{"compound": "Ta", "space_group": "Im-3m", "method": "vdW-DF3-opt2", "Poisson's ratio (Hill average)": 0.362, "longitudinal speed of sound in a polycrystal [km/s]": 4.090, "transverse speed of sound in a polycrystal [km/s]": 1.904, "elastic Debye temperature [K]": 243.9, "observed": "Poisson's ratio = 0.342 (bcc), longitudinal speed of sound = 4.16 km/s, transverse speed of sound = 2.031 km/s (298 K, quasi-isotropic), Debye temperature = 245 K (representative value)"}
{"compound": "RhGaSb", "space_group": "F-43m", "system": "(110) surface plane, 8.6 Å thick film", "method": "DFT (r2SCAN)", "mean distance to the nearest neighbour [Å]": 2.553, "distance between the film's outermost nuclei [Å]": 6.939, "shortest distance between two atoms [Å]": 2.453}
{"compound": "Ta2VO6", "space_group": "P42/mnm", "system": "(100) surface, 4.8 Å film", "method": "DFT-PBEsol", "remark": "not the ground state", "ionization potential [eV]": 5.09}
{"compound": "HfTi2C3", "space_group": "I4/mmm", "system": "neutral Hf vacancy, 30-atom cell", "method": "r²SCAN+D3(BJ)+SOC", "density of states within about 0.4 eV of the Fermi level [states/eV per atom]": 0.235}
{"compound": "TaMo4CN4", "space_group": "P3m1", "system": "O substitutional on C, substituted fraction x = 1/4", "method": "r²SCAN+rVV10", "density of states within about 0.4 eV of the Fermi level [states/eV per atom]": 0.425}
{"compound": "InSiS3", "space_group": "P-31m", "system": "ultrathin sheet, 2-layer stack", "method": "DFT (LDA)", "ionization potential [eV]": 6.30}
{"compound": "CuZnCdInS4", "space_group": "I-4", "method": "DFT (LDA)", "remark": "doubtful: it includes the strain energy of another functional's geometry", "energy of mixing from CuCd2InS4 and CuZn2InS4 in the I-42m structure [meV/atom]": -0.253}
{"compound": "Co4B6O13", "space_group": "I-43m", "system": "neutral B vacancy, 46-atom cell", "method": "DFT (LDA)", "remark": "not the ground state", "net spin moment of the cell [μB]": 27, "largest spin moment on one atom [μB]": 2.674}
{"compound": "MoPt2", "space_group": "Immm", "system": "(100) surface plane, 6.9 Å thick film", "method": "DFT (r2SCAN)", "work function [eV]": 4.91}
{"compound": "SnPb4HgSe6", "space_group": "C2", "method": "PET-MAD-S 1.6 (machine-learned potential)", "highest zone-centre vibration of the computed cell [cm⁻¹]": 145.5}
{"compound": "B2 IrAl", "space_group": "Pm-3m", "system": "Sn substitutional on Ir, substituted fraction x = 1/16", "method": "hybrid DFT (HSE06)", "density of states within about 0.4 eV of the Fermi level [states/eV per atom]": 0.266}
{"compound": "Ti6CSb2", "space_group": "Fm-3m", "method": "PET-OMat-S (machine-learned potential)", "formation energy [eV per atom]": -0.50}